With r2SCAN+rVV10, we obtain for the polar Pca2₁ phase of ZrO₂ with 3.12 cat.% Ba and 6.25 cat.% Nb (stress-free, one Zr₂₉Nb₂BaO₆₄ SQS, homogeneous ferroelectric reversal, oxygen shifting across the cation planes via the Pbcm phase) a mean anion displacement relative to the cations of 0.696 angstrom and an effective charge of an anion over its travel of -2.02 e.
Calculations on polar orthorhombic (Pca21) Hf0.5Zr0.5O2 with Y on 3.12% of the cation sites and H on 1.56% of the anion sites (stress-free, one quasi-random Zr16Hf15YO63H cell, uniform polarization reversal through the tetragonal structure) with r2SCAN+rVV10 yield a mean anion displacement relative to the cations of 0.565 angstrom and an effective charge of an anion over its travel of -1.93 e.
Calculations on orthorhombic Pca2₁ ZrO₂ (film orientation (101), biaxial strain +3%, switching mode uniform, path via tetragonal) with r2SCAN+rVV10 (remark: the tetragonal structure is distorted) yield a mean anion displacement relative to the cations of 0.477 angstrom and an effective charge of an anion over its travel of -1.92 e.
With r2SCAN+rVV10, we obtain for Pca21-phase Hf₀.₅Zr₀.₅O₂ doped with 6.25% Al and 3.12% Ti (cation-site basis) and containing 1.56% compensating O vacancies (O-site basis) (stress-free, one Zr₁₅Hf₁₄Al₂TiO₆₃ SQS, homogeneous ferroelectric reversal along the tetragonal-mediated path) (remark: the tetragonal structure is distorted) a mean anion displacement relative to the cations of 0.456 angstrom and an effective charge of an anion over its travel of -1.96 e.
With r2SCAN+rVV10, we obtain for polar orthorhombic (Pca21) Hf0.5Zr0.5O2 ((101) film at +2% biaxial strain, one quasi-random Hf16Zr16O64 cell, uniform polarization reversal with oxygen crossing the cation planes, through Pbcm) a mean anion displacement relative to the cations of 0.736 angstrom and an effective charge of an anion over its travel of -2.05 e.
With r2SCAN+rVV10, we obtain for Pca2₁ Hf₀.₇₅Zr₀.₂₅O₂ with 12.5% Sc on cation sites, compensated by vacancies on 3.12% of O sites (stress-free, one Hf₂₁Zr₇Sc₄O₆₂ SQS, homogeneous ferroelectric reversal along the tetragonal-mediated path) a mean anion displacement relative to the cations of 0.464 angstrom and an effective charge of an anion over its travel of -1.96 e.
With r2SCAN+rVV10, we obtain for Al,F-codoped polar orthorhombic Hf₀.₅Zr₀.₅O₂ (Pca2₁) with Al on 6.25% of cation sites and F on 3.12% of anion sites (stress-free, one Hf₁₅Zr₁₅Al₂O₆₂F₂ SQS, homogeneous ferroelectric reversal, oxygen shifting across the cation planes via the Pbcm phase) a mean anion displacement relative to the cations of 0.762 angstrom and an effective charge of an anion over its travel of -1.96 e.
Calculations on polar orthorhombic (Pca21) ZrO2 with Lu on 6.25% of the cation sites and compensating vacancies on 1.56% of the O sites ((111) film at 0% biaxial strain, one quasi-random Zr30Lu2O63 cell, uniform polarization reversal with the polar and spacer layers swapping roles) with r2SCAN+rVV10 yield a mean anion displacement relative to the cations of 0.534 angstrom and an effective charge of an anion over its travel of -1.97 e.